Simulation summary

According to HSE, RbKFe2Se4 (C2) has a calculated widest gap near the Fermi level of 2.097 eV, a calculated gap between filled and empty levels of 2.097 eV and a largest spin moment on one atom of 3.730 μB.
At the HSE level, substitutional palladium on the iridium site in IrKCs₂Br₆ (Fm3̄m) (site fraction 1/4) shows a calculated widest gap near the Fermi level of 0.781 eV, a net spin moment of the cell of 1 μB and a largest spin moment on one atom of 0.493 μB.
At the GGA-PBEsol level, substitutional silicon on the oxygen site in ferroelectric TaLiO₃ (R3c) (site fraction 1/24) shows a calculated widest gap near the Fermi level of 2.455 eV and a calculated gap between filled and empty levels of 0.312 eV. Experimentally, undoped TaLiO3 (R3c) has a band gap of 4.6 eV.
At the LC-ωPBE+SOC level, a neutral cadmium-on-mercury antisite defect (site 2 of 4) in Hg₄CdS₂Se₃ (Imm2) (supercell of 30 atoms) shows a calculated widest gap near the Fermi level of 4.671 eV and a calculated gap between filled and empty levels of 4.671 eV.
According to HSE, a neutral missing silicon atom (next to 4 Si) in a sheet of Si₂Te (supercell of 24 atoms) has a calculated widest gap near the Fermi level of 0.519 eV and a calculated gap between filled and empty levels of 0.000 eV.
According to PBEsol+U, TlRuF₆ (R3̄) has a calculated widest gap near the Fermi level of 0.851 eV and a calculated gap between filled and empty levels of 0.851 eV.
According to HSE, substitutional magnesium on the indium site in MnIn₂TeO₈ (Cmmm) (site fraction 1/4) has a calculated widest gap near the Fermi level of 0.980 eV, a calculated gap between filled and empty levels of 0.537 eV, a net spin moment of the cell of 5 μB and a largest spin moment on one atom of 2.980 μB.
At the HSEsol level, ZrS3 (P21/m) shows a calculated widest gap near the Fermi level of 1.890 eV and a calculated gap between filled and empty levels of 1.890 eV. In the lab, it shows an optical gap of 2.08 eV (ZrSe3 type, single crystal, indirect exciton gap, E perpendicular to b, optical absorption).